When the band of the C-C stretch of CH bonded to two C (mixed with the bend of CH bonded to two C; the 3rd highest in wavenumber of 4 such; one mode per cell) at the reacting site after the step O-H* + SiPh(OMe)3 → O-SiPh(OMe)2* + MeOH on α-cristobalite SiO₂(101) slab bearing 4.9 single silanols (≡Si-OH) per square nanometer of surface (1.6 nm² surface cell) is calculated with r²SCAN+rVV10 (remark: the product may have lower forms), the average bond length for the stretching mode is 1.399 Å, the Cartesian interatomic force constant along the bond is 30.8 eV/Å² and the portion of the band attributable to the stated motion is 54 %.